DFT results

Crystal  Space group  Case  Theory  Remark  Result
HCHO on Mo(110) precovered with 1.7 ethylbenzene molecules per nm²  -  1.75 nm² cell, PhEt: ethylbenzene  rev-vdW-DF2  this method missed its lab check on clean surfaces; the search may have missed a lower arrangement of the layer; the clean surface's cell may differ in width  change in adsorption energy relative to the clean surface (positive = weaker binding) 0.02 eV
sapphire (alumina)  -  zinc-hydrogen pair (Zn_Al–H_i), in its lowest form at each charge  HSE06 hybrid DFT  not checked against measurements  formation energy relative to the unstrained crystal at -1.5% hydrostatic volume strain, defect charge 0 180 meV; formation energy relative to the unstrained crystal at +1.5% hydrostatic volume strain, defect charge 0 -178 meV; change in defect formation energy at -2% biaxial strain in the (001) plane for charge state 0 408 meV; change in defect formation energy at +2% biaxial strain in the (001) plane for charge state 0 -406 meV; change in defect formation energy at -1% strain under uniaxial stress along [100] for charge state 0, most favorable orientation 49 meV; change in defect formation energy at +1% strain under uniaxial stress along [100] for charge state 0, most favorable orientation -111 meV
wz-GaN with a cation-site Lu concentration of 33.3%  -  (0001) film at -3% biaxial strain, one quasi-random Ga32Lu16N48 cell, lowest unconstrained path found for polarization reversal in 48 formula units  DFT (PBEsol)  not checked against measurements  polarisation switching barrier 74.7 meV per formula unit
aqueous Si(GeH3)(OH)2-GeH3 + OH⁻ reaction (Si–Ge cleavage, SiGe cluster model)  -  2 further explicit waters, etchant at 1 mol/L, associative path  ωB97M-V/SMD//B3LYP-D4  this method missed its lab check; the change with temperature is unreliable; ωB97M-V's barriers for Ge and SiGe are far above those from measured etch rates  ΔG‡ at 80 °C (maximum rise in G from the reactants or any prior minimum) 53.0 kJ mol⁻¹; per-bond log10 TST rate (rate in s⁻¹) for 1 M etchant at T = 80 °C 5.0
Tl-doped InGaZnO4 (R3m, 11.1% of Zn sites substituted, 1.4×10²¹ cm⁻³)  -  crystal with Ga and Zn in separate layers, periodic array of neutral dopants, at the undoped r2SCAN lattice, no spin-orbit coupling  LAK on r2SCAN geometries  the same calculation in HSE06 missed its lab check  computed energy gap change due to doping, between the band edges of host character -0.212 eV
wurtzite GaN  P63mc  Si on Ga's site next to interstitial N, charge +1, spin 1/2, about Cs symmetry, nucleus: N with 1 N at 1.35 Å and 2 Ga at 1.90 Å, part of the defect and with the most spin  DD-PBE0 on HSE06 geometries  -  isotropic hyperfine parameter A_iso of ¹⁴N 26.7 MHz; ¹⁴N anisotropic hyperfine constant b (A∥ = a + 2b) 34.8 MHz; quadrupolar coupling constant CQ for nitrogen-14 -3.47 MHz; local spin population from Voronoi analysis 0.659 electrons
bare Ag(111)  -  ordered monolayer of the phosphonic acid C4H11O3P (R-PO(OH)2 → RPO3* + H2, R = butyl), 3.47 molecules per nm², 1 per cell  rev-vdW-DF2  not checked against measurements  ΔE_rxn per molecule (vs uncoated surface + gas, negative if favourable) -0.16 eV; area-normalised energy of reaction between the uncoated substrate and the vapour (negative when exothermic) -0.5 eV/nm²; substrate work function before coating 4.76 eV
cubic gallium phosphide  -  nitrogen-hydrogen pair (N_P–H_i), charge 0, C3v symmetry, local vibrational mode: the 2nd highest of 4, a bend or wag of H across its bond to N, 2-fold degenerate  PBEsol at r2SCAN's lattice  -  harmonic frequency calculated in the 64-atom host supercell with one k-point 912 cm-1